Task: estimate the SevenNet-0 (machine-learned potential) result for BaSnS₂ [P2₁/c, No. 14].
Answer: formation energy from the elements -1.32 eV per atom